DFT results

When the Ag2GeMgS4(100) surface (I-4) (thickness t = 5.6 Å) is calculated with HISS, the VBM depth below vacuum is 6.69 eV.
We ran BEEF-vdW on an atomically thin sheet of BrPoSc (Pmmn) (1L) and found that its VBM depth below vacuum is 5.08 eV.
When the Ag2MgSe4Ti(100) surface (I-4) (thickness t = 14.8 Å) is calculated with HSE06 hybrid DFT, the VBM depth below vacuum is 6.59 eV.
We ran HSEsol on the AlCuSe2(11-20) surface (R3m) (thickness t = 7.9 Å) (remark: doubtful: this k-mesh is coarse for a metal) and found that its VBM depth below vacuum is 5.97 eV.